First-principles data

formula  symmetry  case  functional  remark  result
Cu4Ni2Y  I4/mmm  -  HSE12s+SOC  -  calculated E_gap 0.0 eV
Ga3Mn  Fmmm  -  optB86b-vdW  -  net magnetic moment μ 0.7 μ_B/atom
ZnZr6Sb2  P31m  V_Zr^{0} (11-fold site), 27-atom cell  DFT-r2SCAN  -  average nearest-neighbor outward relaxation at the defect site -0.028 Å; max. displacement of host atoms 0.152 Å
Nb3N2  R-3c  -  DFT-PBEsol  -  elastic stiffness coefficient c33 446.6 GPa; elastic stiffness coefficient c44 146.3 GPa; Hill-averaged Poisson ratio 0.297; speed of sound (longitudinal, polycrystalline) 7.560 km/s; vt (polycrystal) 4.060 km/s; Debye temperature from elastic constants 586.6 K
(100) Cu2SiSe3 surface  Cmc21  11.5 Å film  DFT-HSE06  -  calculated E_gap 2.1 eV
GaCoGe  -  (110) thin film, about 10 Å thick (on the ordered crystal's own axes), with Fe for the outermost Co  PBEsol+DMFT  -  largest lasting magnetic moment of any d shell in the paramagnetic regime 1.371 μB; maximum instantaneous local moment of a d shell 2.086 μB; m*/m_band 2.123
(100) ZnRb2AsH surface  P21/m  13.4 Å film  r2SCAN+SOC  -  conduction band minimum below the vacuum level 0.6 eV
Rb2PbO3  Pnma  (110) surface, 7.9 Å film  TASK  -  conduction band minimum below the vacuum level 1.3 eV
Al3Ag5  P-4m2  Ga_Al (next to 8 Ag and 4 Al), 1 in 12  DFT-HSE06  doubtful: it includes the strain energy of another functional's geometry  energy of substitution 0.1 eV
Sc4S3  Cmmm  Br substituting for S (site 1 of 2), 1 in 12  DFT (LDA)  -  D(E) averaged from about 0.4 eV below to about 0.4 eV above EF 0.627 states/eV per atom
InAl5P3Sb3  P3m1  Zn substituting for In, 1 in 4  DFT-r2SCAN  doubtful: the moment doesn't fit the electron count, so bands are partly filled on this k-mesh  calculated E_gap (HOMO-LUMO) 0.000 eV
PdRh8  I4/mmm  V_Rh^{0} (next to 1 Pd and 11 Rh), 27-atom cell, Rh-rich  DFT-r2SCAN  -  defect formation enthalpy ΔHf 1.8 eV